Simulation summary

compound; system; functional; remark; result
pristine (100) surface of TiN; "reaction Ru(tmm)(CO)3 → Ru(tmm)(CO)2* + CO* (Ru(tmm)(CO)3 = tricarbonyl(trimethylenemethane)ruthenium) at a full inhibitor layer of methanesulfonic acid (bound by MeSO3H → CH3SO3* + ½ H2; 5.6 per nm²), less one molecule per cell,, surface cell area 1.78 nm², p = 10 Pa"; transition-state theory on r2SCAN+rVV10; "not checked against measurements; its electronic state is in doubt; the product can fall back, so it assumes a further step that takes 1 s; with estimated vibrations"; "log10(r_net / s⁻¹) per site at 150 °C, competing reactions neglected -15.7; log10(r_net / s⁻¹) per site at 250 °C, competing reactions neglected -15.1; log10(r_net / s⁻¹) per site at 350 °C, competing reactions neglected -14.8"
amorphous SiO2 surface bearing 4.1 OH groups per nm²; "reaction O-H* + HfCp(NMe2)3 → O-Hf(C5H5)(NMe2)2* + HNMe2 (HfCp(NMe2)3 = (cyclopentadienyl)tris(dimethylamido)hafnium) at a full inhibitor layer of (dimethylamino)dimethyl(octyl)silane (bound by SiMe2(nOct)(NMe2) + H* → SiC10H23* + C2H7N; 2.8 per nm²), simulation cell cross-section 1.45 nm²"; HSE06-D3(BJ)//r2SCAN+rVV10; "not checked against measurements; from a constrained structure, not a true saddle; one patch of a glass that a learned potential made; the slab has a lower form"; "TS energy relative to separated reactants 3.87 eV; energy barrier with respect to the adsorbed state 4.95 eV; change in transition-state energy on inhibition, inhibited minus uninhibited, most favourable site on each surface 5.54 eV"